wurtzite gallium nitride, pair made of calcium substituting for gallium and the fluorine interstitial (Ca_Ga–F_i), lowest-energy configuration for each charge state by DD-r²SCAN (remark: not checked against measurements) -> lowest eigenvalue of the elastic dipole tensor in charge state -1, with the Fermi level at the VBM (positive for lattice expansion) 20.8 eV, middle of the three eigenvalues of the elastic dipole P, charge state q = -1, Fermi level pinned at the VBM, P > 0 for expansion 23.9 eV, largest principal value of the elastic dipole tensor in charge state -1 with the Fermi level at the VBM (positive for lattice expansion) 24.9 eV